Simulation summary

| compound | case | functional | remark | ¹⁷O quadrupolar coupling constant C_Q [MHz] |
|---|---|---|---|---|
| non-crystalline Ga-Zn oxide of metal composition Ga:Zn = 2:1 | O atom (bonded to 1 Ga and 2 Zn; 2.88 Å from the defect) at an O vacancy holding one H (charge +1; as H on metal; the missing O was bonded to 3 Ga; nearest metals Ga at 1.6 Å, Ga at 2.2 Å, Ga at 2.7 Å, Zn at 3.2 Å and Ga at 3.5 Å) | HSE06 on r²SCAN geometries | such values missed their lab check; a learned potential made the glass | 4.93 |